| formula | functional | remark | Δz of Sc from the topmost clean-surface atoms (positive outward) [angstrom] | Sc offset from the lattice site [angstrom] | Sc–Ir NN distance [angstrom] | Sc Bader charge [e] | maximum host-atom displacement [angstrom] |
|---|---|---|---|---|---|---|---|
| Sc-doped Ir(100) (one substitutional dopant, site 3.8 Å below the surface) | rev-vdW-DF2 | the real surface reconstructs, unlike this one | -3.77 | 0.00 | 2.74 | 1.46 | 0.06 |